Simulation summary

formation of H₃Si–Ga(CH₃)–SiH₃ from Ga(CH₃) and H₃Si–SiH₃ by insertion by MP2 (Psi4, basis: jun-cc-pV(Q+d)Z) → singlet-triplet gap of the attacker 221.19 kJ/mol
formation of H₃Si–In(CH₃)–SiH₃ from In(CH₃) and H₃Si–SiH₃ by insertion by HSE06 (Psi4) → singlet-triplet gap of the attacker 181.40 kJ/mol